Computed values

Q: What does hybrid DFT (HSE06) give for the (010) surface of orthorhombic barium plutonate (outermost layer O, subsurface Pu, from the bulk band edges)?
A: The conduction band minimum below the vacuum level is 1.63 eV.

Q: What does DFT (r2SCAN) give for the (10-11) surface of Y$_{10}$Sn$_{3}$Sb$_{3}$ (space group P-62m, no. 189) (outermost layer Sb, subsurface Y)?
A: The vacuum work function is 3.37 eV.

Q: What does r2SCAN+rVV10 give for Li(XeF$_{2}$)$_{3}$(AsF$_{6}$) (space group P2$_{1}$, no. 4)?
A: The volume is 17.3 Å3/atom.

Task: estimate the DFT (r2SCAN) result for a configurationally random alloy of Y$_{0.733}$Sr$_{0.267}$Si (space group Cmcm, no. 63).
Answer: volume 23.1 Å3/atom

Task: estimate the DFT (r2SCAN) result for the (11-23) surface of CaIr$_{3}$Si$_{7}$ (space group R-3c, no. 167) (outermost layer Ca, subsurface Si).
Answer: vacuum work function 3.66 eV

Q: What does r2SCAN+rVV10 give for the (001) surface of SnSbSe3 (space group P21/m) (ending in 2 Se over Sb)?
A: The surface energy σ is 0.17 J/m^2.

Q: What does r2SCAN with HSE06 band edges give for oxygen at the phosphorus position in trilithium heptaphosphide (space group P2$_{1}$2$_{1}$2$_{1}$, no. 19) (Wyck. 4a, frac. coords. 0.03 0.93 0.23)?
A: The 300 K emission peak width (FWHM) for capture of a CBM electron by the 0 charge state is 0.42 eV.

Q: What does r2SCAN with HSE06 band edges give for interstitial hydrogen in Cu$_{2}$HgGeSe$_{2}$S$_{2}$ (space group C2, no. 5) (growth conditions giving the lowest defect formation energy)?
A: The ΔH$_{f}$ (E$_{F}$ = E$_{VBM}$ + E$_{g}$/2) is 1.28 eV.